DFT results

Compound; System; Theory; Remark; ¹⁷O quadrupolar coupling constant CQ [MHz]; Atomic spin population (Voronoi partitioning) [electrons]
m-zirconium oxide; Al_Zr–Ta_Zr, charge +1, spin 1/2, about C1 symmetry, nucleus: O with 1 Al at 2.07 Å and 2 Zr at 2.31 to 2.36 Å, with the most spin; r2SCAN on HSE06 geometries; a lower, rearranged state exists; -13.1; 0.804